DFT results

| Compound | Space group | Theory | Result |
|---|---|---|---|
| orthorhombic MoO2Cl2 | Fmm2, no. 42 | vdW-DF3-opt2 | energy per unit area required to peel a layer from the bulk 11.4 meV/Å^2 |
| orthorhombic Sc2HfFe6 | Imma, no. 74 | DFT-r2SCAN | maximum atomic magnetic moment μ_max 2.51 μ_B; magnetization 0.92 T; spin polarization ratio at the Fermi energy (absolute value) 37 %; energy by which FM order is favored over the best competing order 147 meV per magnetic atom |